First-principles data

NaLiBe2As2 [P-3m1] / r2SCAN (remark: without LO-TO splitting) / highest phonon wavenumber at q = 0 (without LO–TO splitting) 599 cm-1
ordered Mg$_{0.25}$Hg$_{0.25}$Zn$_{0.25}$Cd$_{0.25}$Te [Cm], (010) biaxial strain, ε$_∥$ = -3%, ε$_⊥$ = 0 / r2SCAN+D4+SOC / elastic strain energy 18.95 meV per atom / mean in-plane stress σ$_∥$ (positive = tensile) -3.257 GPa
Li$_3$VS$_2$Se$_2$ [Cmm2] / HSE06 / m$_e$* 2.08 mₑ
CaNi2P4 [I4/mmm] / vdW-DF3-opt1 / density of electronic states g(E) within roughly 0.2 eV on either side of the Fermi level 0.271 states/eV per atom